First-principles data

## FeIn4Si5 [P3m1, No. 156]
r²SCAN results
E_f: 0.0 eV per atom

## C11b NbSi2 [I4/mmm], (102) surface
r²SCAN results
surface formation energy: 1.9 J/m2